{"formula": "Ta4VWMn2", "sg": "P4/mmm", "case": "biaxially strained by +3% in the (001) plane, cell otherwise fixed", "xc": "r2SCAN meta-GGA", "mean nearest-neighbor separation [Å]": 2.744, "shortest Mn–X distance (X in the first shell) [Å]": 2.724, "longest Mn–neighbour distance in the first coordination sphere [Å]": 2.732}
{"formula": "MnCuCo4Sn2", "sg": "P4/mmm", "case": "+0.75% (001) biaxial strain", "xc": "HSE06 hybrid DFT", "remark": "doubtful: it relaxed to a cell whose proportions differ from the given one's by over 8%", "magnetic moment [μB per atom]": 1.36}
{"formula": "Ta2WVS8", "sg": "Imm2", "xc": "DFT-LDA", "cell volume per atom [A^3/atom]": 17.2}
{"formula": "AgSbH6", "sg": "I4/mmm", "xc": "WC", "calculated band gap [eV]": 0.00}
{"formula": "BaNiIrSi2", "sg": "I-4m2", "xc": "r2SCAN meta-GGA", "density ρ [g/cm^3]": 7.304, "mean nearest-neighbor separation [Å]": 2.551, "lattice parameter along the a axis [Å]": 3.973, "unit-cell parameter c [Å]": 12.80, "average distance from the Ni site to its 4 nearest neighbors [Å]": 2.330}
{"formula": "Ti3Re8Al", "sg": "P3m1", "case": "+1.5% (0001) biaxial strain", "xc": "GGA-PBEsol", "remark": "doubtful: the average over energy may be far from the value at the Fermi level itself, and can even change the other way", "electronic density of states near the Fermi level (within about 0.4 eV) [states/eV per atom]": 0.831}
{"formula": "ZnSbP", "sg": "P3m1", "xc": "TM", "E_form [eV per atom]": 0.10}
{"formula": "PuNi5", "sg": "P6/mmm", "xc": "GGA-PBEsol", "magnetic moment [μB per atom]": 0.52}
{"formula": "double perovskite La2FeCoO6", "sg": "R-3", "xc": "PBEsol+SOC", "maximum atom-resolved spin moment [Bohr magnetons]": 3.557, "maximum magnitude of the site-projected orbital moment [Bohr magnetons]": 0.052}
{"formula": "AgPt7", "sg": "R-3m", "case": "at 7.5 GPa", "xc": "MACE-MPA-0 (machine-learned potential)", "cell volume per atom [A^3/atom]": 15.4}
{"formula": "TaNbMn", "sg": "Imma", "case": "collinear AFM, moments changing sign from one (110) plane to the next", "xc": "GGA-PBEsol", "density ρ [g/cm^3]": 11.79, "mean nearest-neighbor separation [Å]": 2.607}
{"formula": "Y3Ni2MnAl3", "sg": "P-62m", "case": "up-up-down spin configuration", "xc": "DFT-LDA", "maximum atom-resolved spin moment [Bohr magnetons]": 1.920}
{"formula": "Hf3NbO8", "sg": "Cmmm", "case": "under uniaxial strain of +4.5% in the [010] direction", "xc": "HISS", "electronic density of states near the Fermi level (within about 0.4 eV) [states/eV per atom]": 0.164}
{"formula": "PNO2Br6", "sg": "C2/m", "xc": "mBEEF", "remark": "doubtful", "harmonic mean of the directional hole effective masses [mₑ]": 1.523}
{"formula": "MnCo2Pd8", "sg": "C2/m", "xc": "r2SCAN meta-GGA", "electronic density of states near the Fermi level (within about 0.4 eV) [states/eV per atom]": 0.721, "spin polarization around the Fermi energy [%]": -44.38, "maximum atom-resolved spin moment [Bohr magnetons]": 4.106}
{"formula": "SrPt4As6", "sg": "C2/c", "xc": "GGA-PBEsol", "E_form [eV per atom]": -0.67}
{"formula": "Sn3PtS7Te", "sg": "R3m", "xc": "GGA-PBEsol", "harmonic mean of the directional hole effective masses [mₑ]": 0.815, "G_H [GPa]": 24.88, "VRH-averaged elastic modulus E [GPa]": 62.16, "elastic stiffness c11 [GPa]": 66.49, "elastic stiffness c12 [GPa]": 21.70}
{"formula": "FeCo3Si2", "sg": "C2/m", "xc": "HSE12s", "magnetic moment [μB per atom]": 1.17}
{"formula": "double perovskite Cs2NaTbCl6", "xc": "HSE06 hybrid DFT", "remark": "doubtful", "harmonic mean of the directional hole effective masses [mₑ]": 1.900}
{"formula": "La4Ag2InGa", "sg": "R-3m", "xc": "BEEF-vdW", "electronic density of states near the Fermi level (within about 0.2 eV) [states/eV per atom]": 1.105}
{"formula": "CaScPb6", "sg": "P4/mmm", "xc": "TPSS", "remark": "doubtful", "electronic density of states near the Fermi level (within about 0.2 eV) [states/eV per atom]": 0.623}
{"formula": "Li2MnCl4", "sg": "I-42m", "xc": "HSE06 hybrid DFT", "calculated band gap [eV]": 5.67}
{"formula": "L12 CrPt3", "sg": "Pm-3m", "xc": "rev-vdW-DF2", "electronic density of states near the Fermi level (within about 0.2 eV) [states/eV per atom]": 1.236, "average v_F [10⁵ m/s]": 2.879, "spin polarization around the Fermi energy [%]": 57.62, "G_H [GPa]": 104.3, "VRH-averaged elastic modulus E [GPa]": 274.4, "elastic stiffness c11 [GPa]": 355.6}
{"formula": "Co3Pt4Cu5", "sg": "P3m1", "case": "+1.5% [11-20] uniaxial strain, lateral dimensions fixed", "xc": "GGA-PBEsol", "mean nearest-neighbor separation [Å]": 2.527, "shortest Co–X distance (X in the first shell) [Å]": 2.387, "longest Co–neighbour distance in the first coordination sphere [Å]": 2.675}
{"formula": "Mo6SnPb", "sg": "P4/mmm", "xc": "HSE06 hybrid DFT", "elastic stiffness c33 [GPa]": 283.5, "elastic stiffness c44 [GPa]": 131.4, "Poisson's ratio (Voigt–Reuss–Hill average)": 0.352, "polycrystalline P-wave velocity [km/s]": 5.405, "transverse elastic wave velocity in the polycrystal [km/s]": 2.580, "Debye temperature (elastic) [K]": 338.1}
{"formula": "C14H18Br2At2N2", "sg": "P-1", "case": "at 4.5 GPa", "xc": "r2SCAN meta-GGA", "remark": "doubtful", "electron effective mass [mₑ]": 3.61}
{"formula": "Hf2ZrSnS8", "sg": "P2", "xc": "HSE06+D3(BJ)", "calculated band gap [eV]": 1.08}
{"formula": "Hf3Zr2N4", "sg": "C2/m", "xc": "MACE-MPA-0 (machine-learned potential)", "lowest optical phonon frequency at Γ (imaginary shown as negative) [cm⁻¹]": 97.11}
{"formula": "GeSeTe", "sg": "Immm", "case": "at 4.5 GPa", "xc": "rVV10", "cell volume per atom [A^3/atom]": 27.6}
{"formula": "Ag2CoSiTe4", "sg": "I-42m", "xc": "vdW-DF-cx", "electronic density of states near the Fermi level (within about 0.2 eV) [states/eV per atom]": 0.573, "spin polarization around the Fermi energy [%]": -59.23, "maximum atom-resolved spin moment [Bohr magnetons]": 2.138}
{"formula": "VPdSi", "sg": "Pnma", "xc": "MACE-MPA-0 (machine-learned potential)", "E_form [eV per atom]": -0.54}
{"formula": "GaAlN2", "sg": "P3m1", "case": "P3m1 atomic arrangement with 12% mixed pairs", "xc": "r2SCAN meta-GGA", "total energy minus that of the P3m1 configuration in which 25% of pairs are unlike [meV per atom]": -0.410}